Computed values

formula & symmetry & case & functional & result \\
\hline
TiSiO4 & - & (010) film, about 9 Å thick (on the ordered crystal's own axes) & HSE06 & EA 5.0 eV \\
ZrTaSi (001) & I4/mmm, No. 139 & 7.3 Å thick film & PBEsol & vacuum work function 3.2 eV \\